{"compound": "amorphous Al₂O₃ with 7.2 OH/nm²", "system": "reaction O-H* + Hf(NMe2)4 → O-Hf(NMe2)3* + HNMe2 (Hf(NMe2)4 = tetrakis(dimethylamido)hafnium) at a full inhibitor layer of acetic acid (bound by AcOH + OH* → C2H3O2* + H2O; 5.4 per nm²), 1.11 nm² cell", "method": "r2SCAN+rVV10", "remark": "not checked against measurements; a surface atom is drawn up, over an unknown barrier; one patch of a glass that a learned potential made; the reference layer relaxed to a lower form; the slab has a lower form", "reaction energy (from the separated reactants to the adsorbed products) [eV]": 0.39, "reaction energy (from the separated reactants to the separated products) [eV]": 0.68}
{"compound": "the reaction Ir(CH2CHCH2)3* → Ir(CH2CHCH2)2(CH2CHCH)* + H* on Ir(111)", "method": "r2SCAN+rVV10//rev-vdW-DF2", "remark": "this method puts whole depositions too far uphill", "reaction energy (each species adsorbed separately) [eV]": -3.11}
{"compound": "otherwise H-terminated Si(001)-(2×1)", "system": "reaction Cl* + H* → HCl(g) (recombinative desorption) at the two atoms of one dimer (Si-Cl and Sn-H), 2.36 nm² cell", "method": "HSE06-D3(BJ)//r2SCAN+rVV10 with a CCSD(T) cluster correction", "remark": "not checked against measurements", "reaction energy (to the separated products) [eV]": 2.27, "reaction energy (to the adsorbed products, before desorption) [eV]": 2.00, "desorption energy of the gaseous product [eV]": 0.27}
{"compound": "reaction C₂H₄* + O* → CH₂CH* + OH* on the Co(0001) surface", "method": "optB88-vdW//rev-vdW-DF2", "remark": "not checked against measurements", "reaction energy (each species adsorbed separately) [eV]": 0.37}
{"compound": "loss of one Cl atom from adsorbed SiClOH to the surface, forming SiOH* and Cl*, on Si-terminated Mo₅Si₃(110)", "method": "r2SCAN+rVV10//rev-vdW-DF2", "remark": "not checked against measurements", "reaction energy (each species adsorbed separately) [eV]": -0.34}
{"compound": "amorphous WO₃ with an OH density of 4.1 nm⁻², as a model of native W oxide", "system": "reaction O-H* + MoO2Cl2 → O-MoO2Cl* + HCl, 1.46 nm² cell", "method": "rev-vdW-DF2//r2SCAN+rVV10", "remark": "not checked against measurements; one patch of a glass that a learned potential made; other bonds change too", "reaction energy (from the separated reactants to the adsorbed products) [eV]": -0.27, "reaction energy (from the separated reactants to the separated products) [eV]": 0.10, "desorption energy of the gaseous product [eV]": 0.37}
{"compound": "amorphous SiO₂ with 4.1 OH/nm²", "system": "reaction [C2H2N3]* + Ru(EtCp)2 → EtCp* + [C2H2N3]Ru(EtCp) (Ru(EtCp)2 = bis(ethylcyclopentadienyl)ruthenium) at a full inhibitor layer of 1,2,4-triazole (bound by triazole + OH* → C2H2N3* + H2O; 3.4 per nm²), less one molecule per cell,, 1.45 nm² cell", "method": "ωB97M-V//r2SCAN+rVV10", "remark": "not checked against measurements; one patch of a glass that a learned potential made; the by-product is still bonded; the slab has a lower form", "reaction energy (from the separated reactants to an intermediate that still holds the by-product) [eV]": 1.39}
{"compound": "reaction Ir(C2H4)2(Cp)* → Ir(cyclo[CCHCHCHCH])(C2H4)2* + H* on Al/Ir-terminated IrAl(110)", "method": "RPBE//rev-vdW-DF2", "remark": "this method puts whole depositions too far uphill", "reaction energy (each species adsorbed separately) [eV]": -0.82}